Simulation summary

N1 Zr1 in Fm3̄m, #225, under uniaxial compression along [100], all other stress components relaxed by DFT-r2SCAN → bond distance r_Zr–N (bond stretched most by the load, compressive strain 10%) 2.343 angstrom, bond distance r_Zr–N (bond stretched most by the load, compressive strain 12%) 2.356 angstrom